Simulation summary

1. hydroxylated monoclinic ZrO$_{2}$($\bar{1}$11) slab carrying 4.5 bridging OH groups per square nanometer, band of the symmetric Hf-O stretch of O bonded to Hf and Zr (mixed with the Zr-O stretch of O bonded to Hf and Zr; antisymmetric Zr-O stretch of O bonded to Hf and three Zr; one mode per cell) at the reacting site after the step O-H* + O-HfCl3* → (O)2HfCl2* + HCl (earlier: HfCl4 binds at O-H and loses Cl as HCl), simulation cell of 1.3 nm²: DFT-PBEsol (remark: such values missed their lab check in r2SCAN+rVV10; the product may have lower forms) harmonic frequency 601 cm^-1
2. monoclinic HfO$_{2}$($\bar{1}$11) hydroxylated to 2.3 bridged and 2.3 terminal OH groups/nm², Cl atom (in Cl4W; bonded to W, and to Hf of the surface; Cl-W 2.64 Å, Cl-surface Hf 2.59 Å) of the adsorbed product of the step O-H* + WCl5 → O-WCl4* + HCl, coverage 0.76 × 10¹⁴ cm⁻²: HSE06 ΔSCF on r²SCAN+rVV10 geometries (remark: not checked against measurements; the product may have lower forms) Cl 2p3/2 BE shift (reference: Cl attached to H in HCl vapor) -3.70 eV
3. a-SiO$_{2}$ (4.1 OH/nm²), band of the O-H stretch of OH bonded to Si (2 modes per cell) at the reacting site after the step O-H* + O-Ru(C5H5)* → (O)2Ru* + CpH (earlier: RuCp2 binds at O-H and loses Cp as CpH), simulation cell of 1.5 nm²: rev-vdW-DF2 (remark: not checked against measurements; one small patch, and a learned potential made the glass; the product may have lower forms) integrated IR absorption intensity per cell, polarised along the surface normal 33 km/mol
4. niobium trialuminide [I4/mmm, tetragonal], Mg substitutional on Nb, rich limits from the elemental reference phases or the onset of spontaneous vacancy formation, neglecting secondary compound phases: RPBE on r²SCAN geometries (remark: not checked against measurements) defect formation energy of dissolved Mg, Nb-rich chemical potentials, bulk Mg reference 2.56 eV, defect formation energy of dissolved Mg, Al-rich chemical potentials, bulk Mg reference 0.89 eV